{"compound": "RuSi", "space_group": "Pm-3m", "system": "randomly placed interstitial O atoms, 2.8 per 100 lattice sites", "method": "r2SCAN on PBEsol geometries", "density of states at the Fermi level [states/(eV atom)]": 0.16}
{"compound": "beta-Si3N4 (0001) with 6.0 OH and 6.0 NH groups per nm²", "system": "reaction O-[C3H9Si]* + Hf(NMe2)4 → O-Hf(NMe2)3* + [C3H9Si]NMe2 (Hf(NMe2)4 = tetrakis(dimethylamido)hafnium) at a full inhibitor layer of (dimethylamino)trimethylsilane (bound by SiMe3(NMe2) + H* → SiC3H9* + C2H7N; 2.0 per nm²), 1.50 nm² supercell", "method": "HSE06-D3(BJ)//r2SCAN+rVV10", "remark": "not checked against measurements; the slab has a lower form", "reaction energy from the separated reactants to the adsorbed products [eV]": 1.22, "overall energy change of reaction from isolated reactants to isolated products [eV]": -0.75}
{"compound": "Pb-doped monoclinic ZrO2 (P21/c) with Pb on 3.12% of cation sites and charge-compensating vacancies on 1.56% of O sites", "system": "fully relaxed, single Zr31PbO63 SQS", "method": "r2SCAN+rVV10", "density [g/cm3]": 5.981, "ω_eff of the polar phonons [1/cm]": 341}
{"compound": "TS2 for Ge–Si bond cleavage in Ge(SiH3)(OH)2-SiH3 (SiGe cluster model) by aqueous HF2⁻", "system": "4 further explicit waters, etchant at 1 mol/L, direct path with no adduct; at this point: 2 H transfers", "method": "ωB97M-V/SMD//B3LYP-D4", "central Ge atomic charge (IAO) [e]": 1.33, "IAO charge on the leaving Si [e]": -0.09}
{"compound": "AlN", "system": "As replacing N, charge +2, spin 1, about Cs symmetry, nucleus: Al with 3 N at 1.83 to 1.85 Å and 1 As at 2.37 Å, 2.37 Å from the atom with the most spin, mean of 2 alike", "method": "PBEsol on HSE06 geometries", "²⁷Al C_Q [MHz]": 15.7, "atomic spin population (Voronoi partitioning) [electrons]": 0.070}
{"compound": "OH-terminated amorphous Al2O3 (7.2 OH nm⁻²)", "system": "reaction O-H* + Si2H6 → O-SiH3* + SiH4, 1.11 nm² supercell", "method": "optB88-vdW//r2SCAN+rVV10", "remark": "r2SCAN+rVV10 missed its lab check on barriers; includes a surface proton's move; one patch of a glass that a learned potential made; other bonds change too; the slab has a lower form", "E_TS − E_IS, with the adsorbed state as initial state (IS) [eV]": 1.05}
{"compound": "aqueous conversion of [Cu(C7H6N2)(OH)(H2O)4]⁺ (octahedral, doublet, ligand bound by 1 ring N, protonated at ring N) to [Cu(C7H6N2)(OH)(H2O)2]⁺ (square planar, doublet, ligand bound by 1 ring N, protonated at ring N)", "system": "balanced by liquid water; ligand, in any protonation state: benzimidazole", "method": "r2SCAN-D4/SMD//B3LYP-D4 with no outer waters", "remark": "not checked against measurements", "standard Gibbs energy change at 25 °C [kJ mol⁻¹]": -2.7}
{"compound": "pristine (001) facet of C54-type TiSi2", "system": "surface Ti atom (bonded to 8 Si, and to Cl of the adsorbate; 0.1 Å above the adsorbate-free surface's top heavy atom) beside reacted Si2Cl6 (split into Cl2Si2 (on Si and Ti), 3 × Cl (on Ti) and Cl (on Si and Ti)), coverage 0.64 × 10¹⁴ cm⁻²", "method": "r2SCAN ΔSCF on r2SCAN+rVV10 geometries", "remark": "its lab check passed, but had no case like this; the thin slab distorts; the surface is metastable, as it has a lower form; its calibration, in a metal, may not carry over; other products may be lower", "Ti 2p3/2 core-level binding energy relative to E_F (calibrated against one experimental peak) [eV]": 454.18}
{"compound": "SiO2 on 4H-SiC(0001) and (000-1)", "system": "O vacancy (charge 0; 1.7 Å into the amorphous SiO2 from the interface at the C face (000-1) of 4H-SiC; nearest its centre are Si at 1.5 Å, Si at 1.5 Å and O at 2.3 Å) in a stack", "method": "PBEsol on HSE06 geometries", "remark": "atoms' shifts narrowly missed their lab check; one small model of the interface", "defect-induced C 1s BE shift without final-state effects (one atom 2.9 Å from the defect center, higher signed value of the 2 site types there) [eV]": 0.02, "initial-state O 1s binding energy shift due to the defect, for a single atom 2.9 Å from the defect centre [eV]": -0.12, "initial-state Si 2p binding energy shift due to the defect, for a single atom 3.1 Å from the defect centre [eV]": -0.06, "initial-state C 1s binding energy shift due to the defect, for a single atom 3.4 Å from the defect centre [eV]": 0.07, "initial-state Si 2p binding energy shift due to the defect, for a single atom 3.6 Å from the defect centre [eV]": 0.07, "initial-state Si 2p binding energy shift due to the defect, for a single atom 3.7 Å from the defect centre [eV]": 0.14}
{"compound": "pristine Si(001)(2×1)", "system": "band of the antisymmetric Si-H stretch of SiH2 bonded to two Si (one mode per cell) at the reacting site after the step SiH2(g) → SiH2* (at the two atoms of one dimer (bare Si and bare Si)), cell area 2.4 nm²", "method": "r2SCAN+rVV10", "remark": "not checked against measurements; this method's intensities are noisy on Si and Ge, and weak ones by twofold or more; the product may have lower forms", "absolute IR intensity A per cell (E-field perpendicular to the surface) [km/mol]": 0.0}
{"compound": "cyclo[C(CH2CH3)CH2CH2CH2CH] surface species on molybdenum (110)", "method": "r2SCAN+rVV10//rev-vdW-DF2", "remark": "the same calculation in rev-vdW-DF2 missed its lab check", "energy of adsorption (negative = exothermic) [eV]": -1.97, "formation energy ΔE_f with respect to gaseous CH4 and H2 [eV]": 4.69}
{"compound": "dissociation of adsorbed COH into adsorbed CO and H on the Ni/Si-terminated NiSi(111) surface", "method": "rev-vdW-DF2", "stretched O-H bond length in the TS geometry (bond breaking) [angstrom]": 1.33, "absolute value of the transition-state imaginary frequency, frozen slab [1/cm]": 1320, "q_ads(TS), net Bader charge [e]": -2.03, "zero-point energy contribution to the forward activation barrier [eV]": -0.15}
{"compound": "AsGa", "system": "Ti replacing Ga, energetically preferred configuration in each charge state", "method": "HSE06", "remark": "a charge isn't stable at this strain", "ε(0/-1) − E_VBM at +2% (001) biaxial strain, lowest-energy orientation [eV]": 1.018}
{"compound": "SiF4* -> SiF3* + F* on IrSi(011) with Si termination, in the b < a < c setting", "method": "rev-vdW-DF2", "remark": "this method missed its lab check", "E_TS − E_IS, with the adsorbed reactant as initial state [eV]": 0.59, "E_a,app (from the gas-phase reactant) [eV]": 0.35}
{"compound": "Mo interstitial in hydrogenated amorphous silicon carbonitride (a-SiCN:H, 39 at.% H)", "system": "q = +2, midgap Fermi level, mean over the most stable site in each supercell", "method": "HSE06 on r2SCAN geometries", "remark": "not checked against measurements; the glass is a bond-switching model; the glass settled further in some cells", "E_sol vs. isolated Mo atom [eV]": -0.47}
{"compound": "α-cristobalite SiO2(101) with 4.9 single silanols per nm²", "system": "reaction O-SiH2(NEt2)* + NH2 → O-SiH2(NEtCHMe)* + NH3 (hydrogen abstraction by a radical; following O-H* + SiH2(NEt2)2 → O-SiH2(NEt2)* + HNEt2; the grafted Si is bonded to one O of the surface), 1.63 nm² cell", "method": "rev-vdW-DF2//r2SCAN+rVV10", "remark": "not checked against measurements; depends by tenths of an eV on whether the radical is hydrogen-bonded; depends on whether the radical takes a hydrogen bond", "E(TS) − E(adsorbed reactants) [eV]": -0.03, "E_TS relative to the separated reactants [eV]": -0.22, "E_a,rev (from adsorbed products) [eV]": 0.69, "overall E_a (max. rise from any state to a later state, incl. desorption) [eV]": 0.16}
{"compound": "dissociation of adsorbed H2 into 2 H adatoms on Ir(111) with CH2CHCH2 preadsorbed at 1.9 nm⁻²", "system": "surface cell area 1.03 nm²", "method": "RPBE//rev-vdW-DF2", "remark": "the saddle is mainly another motion than the bond's breaking", "E_TS − E_IS, with the adsorbed reactant as initial state [eV]": 0.28, "reverse barrier referenced to the products adsorbed separately [eV]": 0.92, "E_a,app (from the gas-phase reactant) [eV]": 0.30}
{"compound": "the reaction CH* → C* + H* on Co/Si-terminated CoSi(100)", "method": "RPBE//rev-vdW-DF2", "E_TS − E_IS, with the adsorbed reactant as initial state [eV]": 1.90}
{"compound": "gas-phase reaction Zr(nPr)(NMe2)3 → ZrH(NMe2)3 + propene", "method": "r2SCAN-D4//PBE0-D3(BJ)", "remark": "not checked against measurements", "single-step barrier height in enthalpy at 298 K [kJ mol⁻¹]": 119.8}
{"compound": "HfO2/N-incorporated SiO2 on (001) silicon", "system": "Si atom (bonded to 3 O at 1.62 to 1.69 Å and 1 N at 1.67 Å; at the SiO2/HfO2 interface nearest the channel's lower face) in a stack", "method": "HSE06", "remark": "one small model of the interface", "ground-state intrinsic atomic orbital charge q_IAO of Si [e]": 1.67}
{"compound": "the gas-phase dissociative electron attachment e⁻ + Se(NH2)(NEtMe) → Se(NH2) + NEtMe⁻", "method": "CCSD(T)//ωB97X-D3(BJ)", "remark": "not checked against measurements", "thermodynamic energy threshold E_thr at 0 K [eV]": 1.40}
{"compound": "the coincidence interface of Ru(0001) with O-terminated α-quartz SiO2(0001)", "system": "matched at 13:4 surface cells, rotated by 13.9°, SiO2 strained by -0.9% and -0.9%", "method": "PBEsol", "remark": "the same calculation in r2SCAN missed its lab check; an idealized interface; the bare oxygen-rich face may have a lower form", "work of adhesion [J/m2]": 4.21}
{"compound": "gas-phase ion-pair formation e⁻ + SnH3(SiMe3) → SnH3⁻ + SiMe3⁺ + e⁻", "method": "CCSD(T)//ωB97X-D3(BJ)", "remark": "not checked against measurements", "thermodynamic energy threshold E_thr at 0 K [eV]": 7.34}
{"compound": "polar orthorhombic (Pca21) Hf0.5Zr0.5O2 with Gd on 6.25% of the cation sites and compensating vacancies on 1.56% of the O sites", "system": "(111) film, -2% biaxial strain, Hf15Zr15Gd2O63 SQS cell, homogeneous polarization switching via Pbcm with O crossing the cation planes", "method": "HSE06 on r2SCAN+rVV10 geometries", "remark": "4f levels left out", "calculated energy band gap (at the transition state) [eV]": 4.88}
{"compound": "Rh", "space_group": "Fm-3m", "system": "(001)[100] shear loading, all other σ_ij = 0", "method": "PBEsol", "true shear stress at a shear strain of 1.4% [GPa]": 3.00, "true shear stress at a shear strain of 3.5% [GPa]": 7.36, "true shear stress at a shear strain of 7% [GPa]": 14.0, "true shear stress at a shear strain of 10.5% [GPa]": 18.8, "true shear stress at a shear strain of 12.2% [GPa]": 20.1, "true shear stress at a shear strain of 14% [GPa]": 20.8}
{"compound": "W", "space_group": "Im-3m", "system": "randomly distributed N interstitials, concentration of 6.0 per 100 host sites", "method": "r2SCAN on PBEsol geometries", "density of states at the Fermi level [states/(eV atom)]": 0.47}
{"compound": "gas-phase ion-pair formation e⁻ + Hf(NMe2)2 → Hf(NMe2)⁺ + NMe2⁻ + e⁻", "method": "CCSD(T)//ωB97X-D3(BJ)", "remark": "not checked against measurements; spin-contaminated", "thermodynamic energy threshold E_thr at 0 K [eV]": 9.48}
{"compound": "amorphous InGaZnO4 quenched at 270 K/ps", "system": "Ga atom (bonded to 5 O; 3.49 Å from the defect) at interstitial H (charge -1; as H on metal; nearest metals Ga at 1.6 Å, Zn at 3.0 Å, In at 3.0 Å, Zn at 3.1 Å and Ga at 3.2 Å)", "method": "LAK on r2SCAN geometries", "remark": "such values missed their lab check; a learned potential made the glass; usually not the lowest form at this charge; includes a lasting rearrangement of the glass", "C_Q(⁷¹Ga) [MHz]": -10.1}
{"compound": "interstitial hydrogen near the interface of a HfO2/SiO2 stack on Si0.75Ge0.25(001) strained to the Si lattice", "system": "depth 6.6 Å in Si0.75Ge0.25 from interface 4 between its lower (001) face and SiO2, coordinated by 2 Si at q = +1, by 1 Si at q = -1", "method": "HSE06", "remark": "one site in one model; this method missed its lab check", "(+1/-1) charge transition level above the VBM of Si0.75Ge0.25 [eV]": 0.50, "distance below the Si0.75Ge0.25 CBM of the Fermi level at which charge states +1 and -1 have equal formation energy [eV]": 0.41, "defect level (+1/-1) above E_V of a-HfO2 [eV]": 3.98, "CTL (+1/-1) depth below the a-HfO2 CBM [eV]": 1.57, "defect level (+1/-1) above E_V of a-SiO2 [eV]": 4.55, "CTL (+1/-1) depth below the a-SiO2 CBM [eV]": 2.92}
{"compound": "gaseous In(NCO)2", "system": "name: bis(isocyanato)indium", "method": "binary-encounter-Bethe (BEB) theory on Hartree-Fock orbitals with an ωB97M-V threshold", "remark": "not checked against measurements", "peak electron-impact total ionization cross section (TICS) [Å²]": 11.5, "electron impact energy at maximum σ_ion [eV]": 93}
{"compound": "polar orthorhombic (Pca21) HfO2 with La on 6.25% of the cation sites and compensating vacancies on 1.56% of the O sites", "system": "(111) epitaxial film, 0% biaxial strain, alloy modeled by one Hf30La2O63 SQS", "method": "r2SCAN+rVV10", "remark": "not checked against measurements", "one third of the trace of the static dielectric tensor at fixed strain": 22.0, "out-of-plane static dielectric constant at fixed strain": 22.2, "mean optical dielectric constant": 4.71, "static dielectric constant along the long a axis at fixed strain": 19.8, "static dielectric constant along b at fixed strain": 23.2, "static dielectric constant along the polar c axis at fixed strain": 23.1}
{"compound": "3C-CSi", "system": "Pt replacing C, defects of charge +2, ignoring scattering from mobile carriers", "method": "HSE06 (partly with r2SCAN force constants) + T-matrix and Boltzmann transport", "remark": "the same calculation in r2SCAN missed its lab check on dopants that give free carriers; the defect's scattering is probably a little low; from a small supercell, whose images affect the defect strongly", "defect concentration at which κ_latt(300 K) is 10% below its defect-free value [cm⁻³]": 2.9e+18, "defect concentration at which κ_latt(300 K) is 50% below its defect-free value [cm⁻³]": 3.9e+19}